4H-SiC [P63mc], Ir on C's site, 4H polytype, quasi-cubic (k) C site, charge +1, no free-carrier scattering, 1e20 defects/cm³, averaged over directions by PBEsol (partly with r2SCAN force constants) + T-matrix and Boltzmann transport (remark: the same calculation in r2SCAN missed its lab check on dopants that give free carriers; the defect's scattering is probably a little low; from a small supercell, whose images affect the defect strongly) => phonon thermal conductivity degradation (T = 300 K) 70 %, increase in thermal resistivity at 300 K 5.5 m K/kW
beta-Ga2O3 [C2/m], Sb on Ga's site, octahedral Ga site, charge +2, no free-carrier scattering, 1e20 defects/cm³, averaged over directions by HSE06 (partly with r2SCAN force constants) + T-matrix and Boltzmann transport (remark: the same calculation in r2SCAN missed its lab check on dopants that give free carriers; the defect's scattering is probably a little low; probably a little high, from the phonon mesh) => phonon thermal conductivity degradation (T = 300 K) 8.2 %, increase in thermal resistivity at 300 K 5.5 m K/kW
zinc-blende BP, arsenic substitutional on phosphorus, charge state 0, 1×10²⁰ defects per cm³ by HSE06 (partly with r2SCAN force constants) + T-matrix and Boltzmann transport (remark: the same calculation in r2SCAN missed its lab check) => phonon thermal conductivity degradation (T = 300 K) 59 %, increase in thermal resistivity at 300 K 2.7 m K/kW
Ge, substitutional phosphorus impurity, charge state +1, free-carrier scattering neglected, defect concentration 1 × 10²⁰ cm⁻³ by r2SCAN + T-matrix and Boltzmann transport (remark: this method missed its lab check on dopants that give free carriers) => phonon thermal conductivity degradation (T = 300 K) 12 %, increase in thermal resistivity at 300 K 2.3 m K/kW
InP, vacancy on P's site, charge state +3, free-carrier scattering neglected, defect concentration 1 × 10²⁰ cm⁻³ by PBEsol (partly with r2SCAN force constants) + T-matrix and Boltzmann transport (remark: the same calculation in r2SCAN missed its lab check on dopants that give free carriers; the defect's scattering is probably a little low; a lower structure may have been missed; this charge state may not be the stable one) => phonon thermal conductivity degradation (T = 300 K) 74 %, increase in thermal resistivity at 300 K 56 m K/kW
alpha-Al$_2$O$_3$, hafnium substitutional on aluminum, +1 charge state, 1 × 10²⁰ defects per cm³, excluding scattering by free carriers, isotropic average by PBEsol (partly with r2SCAN force constants) + T-matrix and Boltzmann transport (remark: the same calculation in r2SCAN missed its lab check on dopants that give free carriers; the defect's scattering is probably a little low; may not be converged in the phonon mesh) => phonon thermal conductivity degradation (T = 300 K) 32 %, increase in thermal resistivity at 300 K 13 m K/kW
c-BAs, antimony substitutional on boron, charge state +2, free-carrier scattering neglected, defect concentration 1 × 10²⁰ cm⁻³ by HSE06 (partly with r2SCAN force constants) + T-matrix and Boltzmann transport (remark: the same calculation in r2SCAN missed its lab check on dopants that give free carriers; from a small supercell, whose images affect the defect strongly) => phonon thermal conductivity degradation (T = 300 K) 91 %, increase in thermal resistivity at 300 K 6.0 m K/kW
diamond (C), substitutional titanium impurity, charge state 0, 1×10²⁰ defects per cm³ by HSE06 (partly with r2SCAN force constants) + T-matrix and Boltzmann transport (remark: the same calculation in r2SCAN missed its lab check; from a small supercell, whose images affect the defect strongly) => phonon thermal conductivity degradation (T = 300 K) 77 %, increase in thermal resistivity at 300 K 1.2 m K/kW
AlN, interstitial iron atom, +2 charge state, 1 × 10²⁰ defects per cm³, excluding scattering by free carriers, isotropic average by PBEsol (partly with r2SCAN force constants) + T-matrix and Boltzmann transport (remark: the same calculation in r2SCAN missed its lab check on dopants that give free carriers; the defect's scattering is probably a little low) => phonon thermal conductivity degradation (T = 300 K) 51 %, increase in thermal resistivity at 300 K 3.3 m K/kW
bixbyite In$_2$O$_3$, sulfur substitutional on oxygen, charge state 0, 1×10²⁰ defects per cm³ by r2SCAN + T-matrix and Boltzmann transport (remark: this method missed its lab check) => phonon thermal conductivity degradation (T = 300 K) 10 %, increase in thermal resistivity at 300 K 8.3 m K/kW
Si, substitutional aluminum impurity, charge state -1, free-carrier scattering neglected, defect concentration 1 × 10²⁰ cm⁻³ by r2SCAN + T-matrix and Boltzmann transport (remark: this method missed its lab check on dopants that give free carriers) => phonon thermal conductivity degradation (T = 300 K) 17 %, increase in thermal resistivity at 300 K 1.3 m K/kW
AlAs, tungsten substitutional on aluminum, charge state +1, 2 unpaired electrons, free-carrier scattering neglected, defect concentration 1 × 10²⁰ cm⁻³ by HSE06 (partly with r2SCAN force constants) + T-matrix and Boltzmann transport (remark: the same calculation in r2SCAN missed its lab check on dopants that give free carriers; the defect's scattering is probably a little low; leaves out scattering by the defect's spin or reorientation) => phonon thermal conductivity degradation (T = 300 K) 70 %, increase in thermal resistivity at 300 K 23 m K/kW
wurtzite BeO, antimony substitutional on beryllium, +1 charge state, 1 × 10²⁰ defects per cm³, excluding scattering by free carriers, isotropic average by HSE06 (partly with r2SCAN force constants) + T-matrix and Boltzmann transport (remark: the same calculation in r2SCAN missed its lab check on dopants that give free carriers; the defect's scattering is probably a little low) => phonon thermal conductivity degradation (T = 300 K) 70 %, increase in thermal resistivity at 300 K 6.1 m K/kW
beta-Si$_3$N$_4$ [P6$_3$/m], boron substitutional on silicon, -1 charge state, 1 × 10²⁰ defects per cm³, excluding scattering by free carriers, isotropic average by r2SCAN + T-matrix and Boltzmann transport (remark: this method missed its lab check on dopants that give free carriers; the defect's scattering is probably a little low; this method makes the pure crystal's conductivity far too high; a defect's relative effect may be much too large) => phonon thermal conductivity degradation (T = 300 K) 17 %
MgO, interstitial arsenic atom, charge state +3, free-carrier scattering neglected, defect concentration 1 × 10²⁰ cm⁻³ by r2SCAN + T-matrix and Boltzmann transport (remark: this method missed its lab check on dopants that give free carriers; the defect's scattering is probably a little low) => phonon thermal conductivity degradation (T = 300 K) 46 %, increase in thermal resistivity at 300 K 16 m K/kW
ZnInGaO4 [R3m], P on In's site, ordered model, charge +2, no free-carrier scattering, 1e20 defects/cm³, averaged over directions by r2SCAN + T-matrix and Boltzmann transport (remark: this method missed its lab check on dopants that give free carriers; the defect's scattering is probably a little low; the real, disordered material conducts heat much less well; probably a little high, from the phonon mesh) => phonon thermal conductivity degradation (T = 300 K) 19 %, increase in thermal resistivity at 300 K 9.4 m K/kW
ZnO, cadmium substitutional on zinc, isotropic average, with 1e20 neutral defects per cm³ by PBEsol (partly with r2SCAN force constants) + T-matrix and Boltzmann transport (remark: the same calculation in r2SCAN missed its lab check) => phonon thermal conductivity degradation (T = 300 K) 29 %, increase in thermal resistivity at 300 K 8.7 m K/kW
AlSb, hydrogen substitutional on antimony, q = -2, H relaxed into a vacancy–H_i-like complex, phonon–electron scattering omitted, n$_{def}$ = 1 × 10^20 cm^-3 by r2SCAN + T-matrix and Boltzmann transport (remark: this method missed its lab check on dopants that give free carriers; the defect's scattering is probably a little low; rough, as an atom is too loosely held to be harmonic) => phonon thermal conductivity degradation (T = 300 K) 87 %, increase in thermal resistivity at 300 K 100 m K/kW
GaN, selenium substitutional on nitrogen, +1 charge state, 1 × 10²⁰ defects per cm³, excluding scattering by free carriers, isotropic average by r2SCAN + T-matrix and Boltzmann transport (remark: this method missed its lab check on dopants that give free carriers; the defect's scattering is probably a little low) => phonon thermal conductivity degradation (T = 300 K) 49 %, increase in thermal resistivity at 300 K 4.0 m K/kW
monoclinic HfO$_2$ [P2$_1$/c], tantalum substitutional on hafnium, +1 charge state, 1 × 10²⁰ defects per cm³, excluding scattering by free carriers, isotropic average by HSE06 (partly with r2SCAN force constants) + T-matrix and Boltzmann transport (remark: the same calculation in r2SCAN missed its lab check on dopants that give free carriers; the defect's scattering is probably a little low; the change in the bonds probably reaches beyond the atoms calculated; the host's anharmonic force constants fit less well than usual) => phonon thermal conductivity degradation (T = 300 K) 2.0 %, increase in thermal resistivity at 300 K 1.6 m K/kW
GaSb, silicon substitutional on gallium, charge state +1, free-carrier scattering neglected, defect concentration 1 × 10²⁰ cm⁻³ by r2SCAN + T-matrix and Boltzmann transport (remark: this method missed its lab check on dopants that give free carriers; the defect's scattering is probably a little low) => phonon thermal conductivity degradation (T = 300 K) 15 %, increase in thermal resistivity at 300 K 4.7 m K/kW
zinc-blende Ge$_{0.5}$Si$_{0.5}$ [F$\bar{4}$3m], yttrium substitutional on silicon, ordered supercell, defect charge +1, Y displaced from the lattice site after relaxation, defect density 1e20 cm^-3, excluding scattering by free carriers by HSE06 (partly with r2SCAN force constants) + T-matrix and Boltzmann transport (remark: the same calculation in r2SCAN missed its lab check on dopants that give free carriers; rough, as its electronic state depends on the k-points; the real, disordered material conducts heat much less well) => phonon thermal conductivity degradation (T = 300 K) 78 %, increase in thermal resistivity at 300 K 26 m K/kW
BN [F$\bar{4}$3m], antimony substitutional on boron, charge state 0, 1×10²⁰ defects per cm³ by PBEsol (partly with r2SCAN force constants) + T-matrix and Boltzmann transport (remark: the same calculation in r2SCAN missed its lab check; from a small supercell, whose images affect the defect strongly) => phonon thermal conductivity degradation (T = 300 K) 74 %, increase in thermal resistivity at 300 K 3.3 m K/kW